{"formula": "Ti2Mo2CN3", "sg": "#44", "case": "(1 0 0) surface, 4.3 Å thick layer", "xc": "PBEsol", "density of states within about 0.2 eV of the Fermi energy [states/eV per atom]": 0.649}
{"formula": "Zn5S2SeTe2", "sg": "Imm2", "xc": "PBE", "formation enthalpy [eV per atom]": -0.61}